Simulation summary

crystal & case & functional & remark & removal energy (at the easiest site found, with any ligands taken from the surface) [eV] \\
\hline
initially bare Si0.5Ge0.5(100), with buckled dimers (p(2×2)), after adsorbing 6.5 F per nm² & removal of one surface atom as SiF3(g), 1.23 nm² cell & HSE06//r2SCAN+rVV10 & not checked against measurements; a rebuilt layer, which a real surface needn't reach; an upper bound; one random arrangement of the alloy & 2.82 \\
amorphous Al2O3 with 9.9 oxygen atoms per nm² of its clean surface exchanged for fluorine at 2 F per O & removal of one surface atom as AlF3(g), 1.11 nm² cell & r2SCAN+rVV10 & not checked against measurements; a rebuilt layer, which a real surface needn't reach; an upper bound; one patch of a glass that a learned potential made; the slab may be too thin & 3.40 \\
anatase TiO2(001) with 4.7 terminal OH nm⁻², after Cl substitution of 4.7 OH nm⁻² & removal of one surface atom as TiCl4(g), 1.28 nm² cell & r2SCAN+rVV10 & not checked against measurements; an upper bound & 4.74 \\
initially bare InP(110), after adsorbing 4.1 Cl per nm² & removal of one surface atom as InCl3(g), 1.47 nm² cell & HSE06//r2SCAN+rVV10 & not checked against measurements; a rebuilt layer, which a real surface needn't reach; an upper bound & 3.53 \\
Ru(0001), with a quarter layer of O in hcp hollows (2×2), after adsorbing 15.9 F per nm² & removal of one surface atom as RuO2F2(g), 1.01 nm² cell & RPBE//r2SCAN+rVV10 & not checked against measurements; a rebuilt layer, which a real surface needn't reach; an upper bound & 1.43 \\
I-covered Cu(111) at a coverage of 13.7 I atoms/nm², starting from the clean surface & removal of one surface atom as Cu(g), 0.66 nm² cell & r2SCAN+rVV10 & not checked against measurements; a rebuilt layer, which a real surface needn't reach; an upper bound; r2SCAN+rVV10's magnetism here may be an artefact & 4.66 \\
Si(111) terminated with 1 ML H (one per top Si atom) and carrying an extra 3.5 H/nm² & removal of one surface atom as SiH2(g), 1.15 nm² cell & rev-vdW-DF2//r2SCAN+rVV10 & not checked against measurements; a rebuilt layer, which a real surface needn't reach; an upper bound & 3.97 \\
F-covered Al(111) at a coverage of 29.0 F atoms/nm², starting from the clean surface & removal of one surface atom as AlF(g), 0.83 nm² cell & r2SCAN+rVV10 & not checked against measurements; a rebuilt layer, which a real surface needn't reach; an upper bound & 5.05 \\
hydroxylated monoclinic ZrO2(-111) with a bridging OH coverage of 4.5 per nm², in which 4.5 OH per nm² have been replaced by F & removal of one surface atom as ZrF4(g), 1.33 nm² cell & rev-vdW-DF2//r2SCAN+rVV10 & not checked against measurements; an upper bound & 7.22 \\
initially bare Mo(110), after adsorbing 14.3 N per nm² & removal of one surface atom as Mo(g), 0.84 nm² cell & r2SCAN+rVV10 & not checked against measurements; a rebuilt layer, which a real surface needn't reach; an upper bound & 6.60 \\
initially bare TiN(100), after adsorbing 16.8 O per nm² & removal of one surface atom as NO(g), 0.71 nm² cell & RPBE//r2SCAN+rVV10 & not checked against measurements; a rebuilt layer, which a real surface needn't reach; an upper bound; the slab may be too thin & 5.05 \\
structurally rearranged OH-functionalized amorphous InGaZnO4 that has adsorbed 3.4 HCl molecules per square nanometer & removal of one surface atom as GaCl3(g), 1.16 nm² cell & HSE06//r2SCAN+rVV10 & not checked against measurements; a rebuilt layer, which a real surface needn't reach; an upper bound; one patch of a glass that a learned potential made & 2.66 \\